First-principles data

HSE06 on r²SCAN geometries run on amorphous indium gallium zinc oxide with an atomic ratio of In:Ga:Zn = 1:1:2, O atom (bonded to 1 In and 2 Ga; 3.46 Å from the defect) at interstitial H (charge +1; as a hydroxyl; nearest metals Zn at 2.5 Å, Zn at 2.5 Å, In at 2.7 Å, In at 2.7 Å and In at 2.7 Å) (remark: such values missed their lab check; a learned potential made the glass; includes a lasting rearrangement of the glass) finished: ¹⁷O quadrupolar coupling constant C_Q = -3.97 MHz